Simulation summary

## Pb4H8N2S2 (space group C2/c, #15), keeping the Sn4H8N2S2 lattice
HSE06 hybrid DFT results
theoretical direct gap E_g,dir: 2.417 eV

## BaPtBiO6 (space group P-31m, #162)
rSCAN results
remark: doubtful: it includes the strain energy of another functional's geometry
energy relative to the P312 ordering: 15.27 meV per atom

## Bi2Sb4SeTe8 (space group Cm, #8), (001) biaxial strain, ε_∥ = +3.6%, ε_⊥ = 0
rev-vdW-DF2 results
E_strained − E_unstrained: 21.89 meV per atom
average in-plane stress (σ_xx + σ_yy)/2 (tensile > 0): 2.734 GPa

## Ba2LaTaO6 (space group P21/c, #14), [001], [010] shear strain component = +4.5%
r2SCAN meta-GGA results
direction-averaged hole mass m_h (harmonic mean): 1.952 m_0
E_strained − E_unstrained: 3.518 meV per atom
shear stress σ_s: 1.787 GPa